Computed values

Within B2GP-PLYP-D3(BJ)//ωB97X-D3(BJ), the gas-phase dissociative electron attachment e⁻ + PdF(hfac) → Pd(hfac)⁻ + F (hfac: hexafluoroacetylacetonato) (remark: not checked against measurements) is found to have a thermochemical reaction threshold ΔE(0 K) of 1.14 eV.
A silicon atom occupying a hafnium lattice site adjacent to a niobium atom occupying a hafnium lattice site in monoclinic hafnium oxide in P2₁/c, No. 14 (lowest-energy configuration for each charge state) was studied in HSE06 (remark: the supercell may bias an open shell's anisotropy; not checked against measurements), where its formation energy change ΔE_form at the VBM for defect charge -1 and a -1.5% hydrostatic change in cell volume equals -84 meV, its formation energy change ΔE_form at the VBM for defect charge -1 and a +1.5% hydrostatic change in cell volume equals 104 meV, its formation enthalpy change of the defect in charge state -1 with -2% equibiaxial strain in the (001) plane, Fermi energy at the valence-band edge equals -470 meV, its formation enthalpy change of the defect in charge state -1 with +2% equibiaxial strain in the (001) plane, Fermi energy at the valence-band edge equals 372 meV, its formation energy change ΔE_form at the VBM for defect charge -1 (uniaxial stress ∥ [100], -1% strain) equals 2 meV and its formation energy change ΔE_form at the VBM for defect charge -1 (uniaxial stress ∥ [100], +1% strain) equals 4 meV.
A Zr atom (in C9H17N2Zr; bonded to 2 N and 5 C, and to 2 N and Al of the surface) of reacted ZrCp(NMe2)3 (split into C9H17N2Zr (on Al and N) and C2H6N (on Al)) on clean (10-10)-oriented AlN surface (adsorption density 0.59 nm⁻²) was studied in r2SCAN ΔSCF on r2SCAN+rVV10 geometries (remark: its lab check passed, but had no case like this; its calibration, in a metal, may not carry over; other products may be lower; less sure, as electrons probably drifted into a level that the hole pulls down; less sure for a transition metal in a compound), where its EB(Zr 3d5/2) (adsorbate-free surface E_vac = 0, calibrated to one experimental line) equals 186.73 eV.
A C atom (in C7H11HfN; bonded to H, 2 C and Hf; one of 5 alike) of the adsorbed product of the step O-H* + O-Hf(C5H5)(NMe2)2* → (O)2Hf(C5H5)(NMe2)* + HNMe2 (earlier: HfCp(NMe2)3 binds at O-H and loses NMe2 as HNMe2) on hydroxylated hexagonal La₂O₃(0001) with a surface OH concentration of 10.0 × 10¹⁴ cm⁻² (adsorption density 0.83 nm⁻²) was studied in HSE06 ΔSCF on r2SCAN+rVV10 geometries (remark: its lab check passed, but had no case like this; one of several forms of this termination; the surface is metastable, as it has a lower form; the product may have lower forms; a little less sure, as it converged slowly), where its EB(C 1s) (adsorbate-free surface E_vac = 0, calibrated to one experimental line) equals 288.89 eV.